SrRh2As2(101) surface (I4/mmm, no. 139), d_slab = 11.4 Å by HISS => calculated energy gap 0.00 eV
AuGeAs2 (I-42d, no. 122), neutral gold monovacancy (V_Au), supercell of 32 atoms by DFT (PBEsol) => density of electronic states g(E) within roughly 0.4 eV on either side of the Fermi level 0.452 states/eV per atom
VMo2NbSe8 (P-6m2, no. 187) by PBEsol+DMFT => largest long-lived d-shell local moment in the paramagnetic state 0.692 μ_B, largest instantaneous d-shell magnetic moment 1.918 μ_B
NbCrPt6 (P4/mmm, no. 123), neutral niobium monovacancy (V_Nb), 32-atom simulation cell, with respect to the elemental phases by DFT (r2SCAN) => energy of formation 3.30 eV